Computed values

Compound; Space group; Case; Theory; Remark; Lowest q = 0 optical phonon frequency ν_opt (minus sign if imaginary) [cm^-1]
AlNaSi; P4/nmm, no. 129; (110) biaxial strain, ε = +1%; r²SCAN; -; 104.3
PbLa2; P6_3/mmc, no. 194; -; PET-OMat-S (machine-learned potential); -; 50.86
rock-salt InN; Fm-3m, no. 225; -0.8% strain applied along the [001] axis; GGA-PBEsol; -; 261.0
zinc-blende InSb; -; (111) biaxial strain, ε∥ = +2%, ε⊥ = 0; PBE+D4; -; 166.3
ordered ZrS1.5Se0.5; P3m1, no. 156; -; PET-OMat-S+D3(BJ) (machine-learned potential); -; 33.70
PtZrSi; F-43m, no. 216; -; GGA-PBE; -; 205.1
TiNa4P2O9; Cmme, no. 67; -1% strain applied along the [001] axis; PET-OMAD-S (machine-learned potential); -; -112.0
VNb3C3Si; P3m1, no. 156; -; PET-OMAD-S (machine-learned potential); -; 64.50
CdSnF4; R-3m; -; LDA; doubtful; 71.96
CsAsF6; R-3, no. 148; -; GGA-PBEsol; doubtful; 60.56
h-MgO; P6_3/mmc, no. 194; -; LDA; -; 294.6
GaAlSb2; P3m1; -; LDA; -; 43.01